Calculated properties

Calculations on the reaction Si-F + HBr → Si-Br + HF of one molecule with one Si-F bond in FSG dielectric (SiOF) with [F] = 7 at.% (Si36F8O68) (at one 1.58 Å bond picked for a low product, with the attacked Si bonded to 1 F and 3 O, and the leaving F to 1 Si, in the product) with r²SCAN+rVV10 (remark: the glass is a bond-switching model) yield a distance of the molecule's bromine atom from the attacked silicon atom of 2.18 Å.